Simulation summary

When the (100) BeHgS₂ surface [Pna2₁, orthorhombic] (9.6 Å film) is calculated with DFT-PBEsol, the IP is 6.07 eV. When the (112̄0) ordered Al₀.₅Ga₀.₅N surface [P3m1, trigonal] (7.9 Å film) is calculated with DFT-PBEsol, the IP is 5.74 eV. We ran hybrid DFT (HSE06) on a substitutional Bi impurity at the Sb site (BiSb) in LaNiSb [P6₃/mmc, hexagonal] (1 in 8) and found that its substitution energy E_sub is 0.76 eV. When ilmenite CdSnO3 [R-3] is calculated with SevenNet-0 (machine-learned potential), the V/N is 13.6 Å^3/atom. We ran HISS on a substitutional Zn impurity at the Au site (ZnAu) (next to 2 Si) in Ba₂Au₃Si [Pmm2, orthorhombic] (1 in 12) and found that its DOS near EF (about ±0.4 eV) is 0.422 states/eV per atom. We ran PET-OMat-S (machine-learned potential) on Ca2Rh [I4/mcm] and found that its C44 is 12.28 GPa, its VRH Poisson's ratio is 0.305, its aggregate compressional wave velocity VP is 4.209 km s⁻¹, its polycrystalline transverse sound velocity is 2.230 km s⁻¹ and its ΘD (elastic) is 250.1 K. We ran SOGGA on the neutral Sr self-interstitial (Srᵢ) in SrY₂Ag₂Al₇ [C2/m, monoclinic] (36-atom cell, from the pure elements) (remark: doubtful: it includes the strain energy of another functional's geometry) and found that its formation energy is 3.67 eV. When a (110) thin film of TiMoGe₄ (about 8 Å thick (on the ordered crystal's own axes)) is calculated with DFT (r2SCAN), the electron affinity is 4.26 eV. We ran DFT-PBEsol on a neutral missing Nb atom (VNb) in NbRu₂Fe [P4/mmm, tetragonal] (32-atom cell) and found that its DOS near EF (about ±0.4 eV) is 0.816 states/eV per atom, its spin polarization near the Fermi level is -4.73 %, its net spin magnetisation per cell is 33.46 μ_B and its largest atomic spin magnetic moment is 3.135 μ_B. When K₃CaHP₂O₈ [C2/m, monoclinic] is calculated with hybrid DFT (HSE06), the calculated largest gap near EF is 6.794 eV and the calculated energy gap between occupied and unoccupied states is 6.794 eV. When a nanosheet of NbOBr₂ [C2, monoclinic] (2 layers) is calculated with HISS, the electron affinity is 4.40 eV. When the (101) YCu₄Zn₂ surface [I4/mmm, tetragonal] (3.9 Å film) is calculated with hybrid DFT (HSE06), the DOS near EF (about ±0.2 eV) is 0.431 states/eV per atom. We ran hybrid DFT (HSE06) on UCu₂As₂ [P3̄m1, trigonal] and found that its DOS near EF (about ±0.2 eV) is 0.119 states/eV per atom, its spin polarization near the Fermi level is 99.84 % and its largest atomic spin magnetic moment is 1.897 μ_B. We ran vdW-DF3-opt2 on a (100) thin film of Ba₂MgAsSb (about 10 Å thick (on the ordered crystal's own axes), with Ca for the outermost Ba) and found that its electron affinity is 3.21 eV. When a neutral Ba interstitial in BaZnIn6 [P4/mmm] (32-atom cell, from the pure elements) is calculated with r2SCAN+rVV10, the formation energy is 1.53 eV. When a neutral Mo vacancy (next to 7 Ta and 1 W) in Ta5WMo6 [Immm] (24-atom cell) is calculated with DFT (r2SCAN), the average nearest-neighbor outward relaxation at the defect site is -0.039 angstrom and the largest displacement magnitude among host-lattice atoms is 0.059 angstrom. When In3Ga4PAs6 [Cm] is calculated with WC, the calculated energy gap between occupied and unoccupied states is 0.000 eV. When the (110) Cs₂TlRuF₆ surface [Fm3̄m, cubic] (9.8 Å film) is calculated with hybrid DFT (HSE06), the calculated electronic band gap is 2.02 eV. We ran hybrid DFT (HSE06) on Cd₂Hg₄Se₃S₃ [P1, triclinic] and found that its calculated electronic band gap is 0.65 eV. We ran hybrid DFT (HSE06) on a substitutional Ti impurity at the Al site (TiAl) in WAl₁₂ [Im3̄, cubic] (2.08% Ti) and found that its DOS near EF (about ±0.4 eV) is 0.282 states/eV per atom. When a neutral missing Mg atom (VMg) (next to 4 Gd and 4 Mg) in Mg₃Gd [Fm3̄m, cubic] (32-atom cell, Mg-rich) is calculated with DFT (r2SCAN) (remark: not the ground state), the formation energy is 0.96 eV. We ran sX-LDA on the (110) surface of Al2SbBi [I-42d] (17.7 Å film) and found that its calculated lowest direct bandgap is 1.110 eV. When a substitutional Zn impurity at the Bi site (ZnBi) in rhombohedral Ba₂BiSbO₆ (1 in 4) is calculated with r2SCAN+D3(BJ)-ATM (remark: doubtful), the net spin magnetisation per cell is 0.407 μ_B and the largest atomic spin magnetic moment is 0.025 μ_B. We ran DFT-PBEsol on the (010) Ge₂Si₅C surface [Cm, monoclinic] (3.7 Å film) and found that its electron affinity is 4.57 eV. We ran optB88-vdW on YPt₅Al₂ [I4/mmm, tetragonal] (remark: doubtful: it includes the strain energy of another functional's geometry) and found that its formation energy per atom is -1.09 eV atom⁻¹. When the (0001) Mg₃YCu₃ surface [P6₃/m, hexagonal] (10.9 Å film) is calculated with DFT-PBEsol, the DOS near EF (about ±0.2 eV) is 0.539 states/eV per atom. We ran hybrid DFT (HSE06) on a neutral missing Sb atom (VSb) (10-fold site) in Au₃In₄Sb₂ [P3m1, trigonal] (36-atom cell) and found that its DOS near EF (about ±0.4 eV) is 0.320 states/eV per atom. When a neutral O interstitial defect (Oᵢ) in TeSe₂ [C2, monoclinic] (24-atom cell) is calculated with HSE06+D3(BJ), the calculated largest gap near EF is 1.232 eV and the calculated energy gap between occupied and unoccupied states is 1.232 eV. When fluorite PuO₂ is calculated with hybrid DFT (HSE06) (remark: doubtful: the cells may be in different spin or electronic states, so their differences needn't come from the stated change), the DOS near EF (about ±0.4 eV) is 0.609 states/eV per atom and the largest atomic spin magnetic moment is 3.753 μ_B. We ran r2SCAN+D3(BJ) on ordered Hf₀.₇₅Ti₀.₂₅Se₂ [P2/m, monoclinic] and found that its calculated electronic band gap is 0.30 eV. When the (100) surface of Ga2BN3 [Imm2] (7.4 Å film) is calculated with DFT (r2SCAN), the IP is 5.53 eV. When HfOsP [P31m, trigonal] is calculated with SCAN, the DOS near EF (about ±0.4 eV) is 0.425 states/eV per atom.